Simulation summary

With scalar-relativistic r2SCAN, we obtain for the rubidium–molybdenum neutral-atom pair in isolation (lowest-energy spin-unrestricted solution found) a net number of unpaired spins (2.4 Å apart) of 5 and a net number of unpaired spins (2.6 Å apart) of 5.
With HSE06 hybrid DFT, we obtain for the point defect Pt(In) in InP a distance from the Pt atom to its nearest neighbour, P (charge +1) of 2.32 Å, a displacement of the Pt atom from the lattice site (charge +1) of 0.17 Å, a distance from the Pt atom to its nearest neighbour, P (charge 0) of 2.34 Å, a displacement of the Pt atom from the lattice site (charge 0) of 0.12 Å, a distance from the Pt atom to its nearest neighbour, P (charge -1) of 2.32 Å and a displacement of the Pt atom from the lattice site (charge -1) of 0.03 Å.
With CCSD(T)//ωB97X-D3(BJ), we obtain for the reaction SiF₂ClBr(g) → SiF₂Cl(g) + Br(g) (remark: not checked against measurements) a bond dissociation energy at 0 K of 4.15 eV.
With B2GP-PLYP-D3(BJ)//ωB97X-D3(BJ), we obtain for dissociative electron ionisation of an isolated SiHFCl₂ molecule giving neutral SiHFCl, Cl⁺ and 2 outgoing electrons (remark: not checked against measurements) a thermochemical threshold energy at 0 K of 17.68 eV.
With transition-state theory on rev-vdW-DF2//r2SCAN+rVV10, we obtain for the etch step (*Si)3Si• + COF2(g) → (*Si)3SiF + COF(g) (the dangling bond taking F from COF2) on Si(111):H (1 H per top Si) (simulation box with 1.15 nm² in-plane area) (remark: r2SCAN+rVV10 missed its lab check on barriers; a lower path may exist; semilocal DFT tends to lower or remove radicals' barriers) a log10 of the rate of crossing the barrier in s⁻¹ (from the gas at 1 Torr, per free site, 25 °C) of -8.7, a log10 of the rate of crossing the barrier in s⁻¹ (from the gas at 1 Torr, per free site, 250 °C) of -3.7, a log10 of the rate of crossing the barrier in s⁻¹ (from the gas at 1 Torr, per free site, 600 °C) of -0.8, a log10 of the rate constant of crossing the barrier in s⁻¹ (from the adsorbed state, 25 °C) of -0.8 and a log10 of the rate constant of crossing the barrier in s⁻¹ (from the adsorbed state, 250 °C) of 5.1.
With ωB97M-V//ωB97X-D3(BJ), we obtain for the gas-phase dissociation Mo(NtBu)Cl⁻ → Mo(NtBu) + Cl⁻ (remark: not checked against measurements; a ground state's spin is unsure) a dissociation energy at 0 K of 2.80 eV.
With r2SCAN-D4//PBE0-D3(BJ), we obtain for the gas-phase reaction SiCl3(OH) → SiCl2(OH) + Cl a bond dissociation enthalpy at 298 K of 454.3 kJ/mol.
With r2SCAN-D4//ωB97X-D3(BJ), we obtain for gaseous Ni(allyl) (name: (allyl)nickel) (remark: not checked against measurements) a vertical ionization energy of 6.82 eV, an adiabatic ionization energy of 6.62 eV, a vertical electron affinity of 0.80 eV, an adiabatic electron affinity of 0.79 eV and an anion vertical detachment energy of 0.89 eV.
Calculations on gaseous Rh(acac)(CO) (acac: acetylacetonate) with ωB97X-D3(BJ) yield a dipole moment of 2.96 D.
With r2SCAN + one-dimensional multiphonon theory with HSE06 coupling, we obtain for N on O's site next to interstitial H in monoclinic HfO2 (space group P21/c) (on the O site with 4 Hf neighbours at a mean 2.20 Å, net spin 1 μB at charge -1 and 0 μB at charge -2, in a metastable form at charge -1) (remark: one charge is never the lowest (negative U); the pair isn't bound at some charges; depends on where the coupling is taken; such values missed their lab check badly, and real capture can be far faster) a direct multiphonon capture cross-section at 300 K (electron capture at charge -1) of 1.7e-17 cm².
Calculations on the (224̄7)[11̄00] symmetric tilt grain boundary of hcp Ru with r2SCAN meta-GGA (remark: this method missed its lab check) yield a grain boundary energy of 2.109 J/m² and an excess volume per area of 0.32 Å.
Calculations on gaseous Zr(OH)4 with PBE0-D3(BJ) yield a dipole moment of 0.04 D, a HOMO energy of -8.63 eV, a theoretical HOMO-LUMO gap of 8.21 eV, a zero-point energy of 126.1 kJ/mol, a standard entropy at 298 K of 417 J/(mol K) and a harmonic wavenumber of the strongest infrared band of 4016 cm-1.
Calculations on the point defect H(O) in cassiterite (SnO₂) with HSE06 + a hydrogenic model with r2SCAN's band mass (remark: the host's gap may be too narrow; this method missed its lab check) yield a transition level above valence band (+1/0) of 2.84 eV and a transition level below conduction band (+1/0) of 0.03 eV. Experimentally, SnO2 (P42/mnm) has a defect level below the conduction band of 50 meV, or 0.05 eV (single crystal, for H, donor) and a defect level below the conduction band of 50 meV, or 0.05 eV (single crystal, for H, donor, after exposure to H2).
With HSE06 on r2SCAN geometries, we obtain for an O atom (bonded to 1 In and 2 Zn; 3.58 Å from the defect) at an O vacancy (charge 0; the missing O was bonded to 3 In and 1 Zn; nearest metals In at 1.9 Å, In at 2.2 Å, Zn at 2.3 Å, In at 2.3 Å and Zn at 3.2 Å) in a-InGaZnO (In:Ga:Zn = 4:2:3) (remark: such values missed their lab check; a learned potential made the glass; it may ionize in a larger cell) a quadrupole coupling C_Q of ¹⁷O of 4.21 MHz.
Calculations on adsorbed Ta(CH₃NCH₂)(N(CH₃)₂) on TaSi₂(101̄2) with Si termination with rev-vdW-DF2 yield a shortest bond from adsorbate Ta to surface Si of 2.55 Å, a shortest bond from adsorbate Ta to surface Ta of 3.08 Å, a shortest bond from adsorbate C to surface Si of 1.92 Å, a shortest bond from adsorbate N to surface Ta of 2.25 Å, a longest Ta-N bond length within the adsorbate of 2.20 Å and a longest C-N bond length within the adsorbate of 1.48 Å.
Calculations on the cyclo[C(O)CH₂CHCHCHCH₂CH₂CH] surface species on copper (111) with RPBE//rev-vdW-DF2 (remark: the same calculation in rev-vdW-DF2 missed its lab check) yield a formation energy (against H2O(g), CH4(g) and H2(g)) of 11.89 eV.
Calculations on gaseous Mo(NCMe)2 (name: bis(acetonitrile)molybdenum) with binary-encounter-Bethe (BEB) theory on Hartree-Fock orbitals with an ωB97M-V threshold (remark: not checked against measurements; Hartree-Fock's electronic state may differ from DFT's) yield a total electron-impact ionization cross section at 50 eV of 20.7 Å², a total electron-impact ionization cross section at 70 eV of 20.8 Å², a total electron-impact ionization cross section at 100 eV of 19.6 Å², a total electron-impact ionization cross section at 200 eV of 15.1 Å², a total electron-impact ionization cross section at 500 eV of 8.78 Å² and a total electron-impact ionization cross section at 1000 eV of 5.30 Å².
Calculations on the point defect Cuᵢ in zincblende BP (space group F4̄3m) with HSE06 hybrid DFT (remark: a lower state may be missing; this method missed its lab check) yield a highest stable charge of 1 e and a lowest stable charge of 0.00 e.
Calculations on a free-standing (001) slab of nonpolar orthorhombic (Pbcn) ZrO₂ with 8 cation layers (Miller indices referred to a 5.0 × 5.6 × 5.2 Å cell, clean surface) with r2SCAN+rVV10 (remark: not checked against measurements; the Pbcn crystal isn't quite a minimum; the film left that phase as it relaxed, and what it became depends on the search) yield an excess stress per face along the cell's 5.03 Å edge (positive if tensile) of -3.51 N/m, an excess stress per face perpendicular to the cell's 5.03 Å edge (positive if tensile) of 12.86 N/m and a magnitude of the shear excess stress per face along the cell's 5.03 Å edge of 0.00 N/m.
With ωB97M-V//ωB97X-D3(BJ), we obtain for the gas-phase dissociation Sb(CF3)Cl2 → Sb(CF3)Cl + Cl (remark: not checked against measurements) a bond dissociation energy at 0 K of 3.33 eV.
Calculations on the reaction Rh(MeCp)(chd)(g) + 9/4 (CH3)3CNH2(g) → Rh(s) + 75/8 C2H4(g) + 9/4 HCN(g) (chd: 1,3-cyclohexadiene) with RPBE//rev-vdW-DF2 (remark: this method missed its lab check, putting depositions too far uphill) yield an electronic reaction energy of 7.87 eV, a reaction free energy with each gas at 1 bar (200 °C) of 0.29 eV, a reaction free energy with each gas at 1 bar (300 °C) of -1.11 eV and a reaction free energy with each gas at 1 bar (400 °C) of -2.49 eV.
With HSE06 on r2SCAN geometries, we obtain for an In atom (bonded to 5 O; 2.59 Å from the defect) at interstitial H (charge +1; as a hydroxyl; nearest metals In at 2.6 Å, In at 2.6 Å, In at 2.8 Å, In at 2.9 Å and In at 3.1 Å) in a-InGaZnO (In:Ga:Zn = 3:1:1) (remark: such values missed their lab check, which had only other elements; a learned potential made the glass) a quadrupole coupling C_Q of ¹¹⁵In of -192 MHz.
With r2SCAN+rVV10, we obtain for bis(ethylcyclopentadienyl)ruthenium adsorbed on native copper oxide modeled as Cu₂O(100) with 5.6 bridging OH nm⁻² (1.43 nm² of surface per supercell) a change in the cell's dipole moment on adsorption (positive if its positive end points outward) of 0.31 e Å, a zero-point correction to the adsorption energy of 0.01 eV and a harmonic entropy of adsorption (250 °C, 1 bar) of -187 J/(mol K).
With PBEsol ΔSCF on r2SCAN+rVV10 geometries, we obtain for a Si atom (bonded to 2 H, and to O of the surface) of intact adsorbed SiH2 on α-cristobalite SiO₂(101) surface with 4.9 single silanol groups per nm² (areal coverage of 0.61 per square nanometer) (remark: not checked against measurements; at best metastable, as a reacted form is lower) a core-level Si 2p3/2 binding-energy shift (relative to Si bonded to 2 H in gaseous SiH2) of -2.30 eV.
With transition-state theory on optB88-vdW//r2SCAN+rVV10, we obtain for the reaction EtSH → C2H5S* + H* (by C-H scission; EtSH = ethanethiol) on bare W(110) (1.13 nm² cell, gas at 10 Pa) (remark: r2SCAN+rVV10 missed its lab check on sticking probabilities; assumes that the H is carried off; with estimated vibrations) a log10 of the net rate per site in s⁻¹, ignoring competing reactions (150 °C) of 4.2, a log10 of the net rate per site in s⁻¹, ignoring competing reactions (250 °C) of 4.5, a log10 of the net rate per site in s⁻¹, ignoring competing reactions (350 °C) of 4.4 and a log10 of the net rate per site in s⁻¹, ignoring competing reactions (450 °C) of 4.4.
With B3LYP-D4/C-PCM with no outer waters, we obtain for the aqueous [Pb(NH₃)(OH)(H₂O)₂]⁺ ion (distorted seesaw, singlet) a bond length from Pb to ammonia of 2.476 Å, a bond length from Pb to hydroxide of 2.233 Å, a shortest bond length from Pb to water of 2.661 Å and a longest bond length from Pb to water of 2.668 Å.
With HSE06 hybrid DFT, we obtain for a Si dangling bond (backed by two Si and one O) near the interface of HfO2 on Si(001) (0.4 Å into the Si from interface 1, the upper (001) face of Si against HfO2, total charge +1, reaction: among the atoms of Si-H + H in a bond of the channel, a step that breaks Si-H, Si-O and Si-H and forms Si-Si, Si-H, O-H and Hf-O) (remark: one path at one site in one model; a more direct path may be much lower; not checked against measurements) a forward barrier of 2.87 eV and a reverse barrier of 2.08 eV.
Calculations on the gas-phase dissociation iPrOH → CH3CHOH + CH3 (parent molecule: isopropanol) with ωB97M-V//ωB97X-D3(BJ) (remark: not checked against measurements) yield a bond dissociation energy at 0 K of 3.66 eV.
With r2SCAN on HSE06 geometries, we obtain for the point defect V(Ga) in GaAs (charge -1, spin 1, about C3v symmetry, nucleus: As with 3 Ga at 2.44 to 2.46 Å, with the most spin, mean of 3 alike) (remark: probably depends on the cell's size; rough, as it's sensitive to the k-mesh) a quadrupole coupling eQVzz/h of ⁷⁵As of 35.9 MHz.
Calculations on the GeH(SiH₃)₂-H + CH3CO3H reaction in water (Ge-H bond oxidation, SiGe cluster model) (one-step oxidation pathway at c_etchant = 1 M, model with 3 additional explicit H₂O) with ωB97M-V/C-PCM//B3LYP-D4 (remark: this method missed its lab check) yield a Gibbs energy of the reactant complex relative to the separated reactants (25 °C) of 37.5 kJ/mol and a Gibbs energy of the product complex relative to the separated reactants (25 °C) of -323.8 kJ/mol.
Calculations on gaseous RuF2Cl⁺ (quintet, cation of: chlorodifluororuthenium) with ωB97X-D3(BJ) (remark: a ground state's spin is unsure) yield a harmonic wavenumber (mode 1 of 6 in ascending order) of 133 cm-1, a harmonic wavenumber (mode 2 of 6 in ascending order) of 168 cm-1, a harmonic wavenumber (mode 3 of 6 in ascending order) of 200 cm-1, a harmonic wavenumber (mode 4 of 6 in ascending order) of 496 cm-1, a harmonic wavenumber (mode 5 of 6 in ascending order) of 730 cm-1 and a harmonic wavenumber (mode 6 of 6 in ascending order) of 786 cm-1.
Calculations on a Ga atom (with a share of the trapped electrons; neighbours O at 1.89, 1.93 and 1.98 Å; nearest metal Ga at 2.59 Å; 1.46 Å from the defect) at an O vacancy (charge 0; the missing O was bonded to 1 In and 2 Ga; nearest metals Ga at 1.5 Å, Ga at 1.5 Å, In at 2.3 Å, Ga at 2.7 Å and Ga at 3.5 Å) in a-InGaZnO (In:Ga:Zn = 2:3:1) with HSE06 ΔSCF on r2SCAN geometries (remark: not checked against measurements; a learned potential made the glass) yield a core-level Ga 2p binding-energy shift (relative to its element's mean in the defect-free film) of -0.13 eV.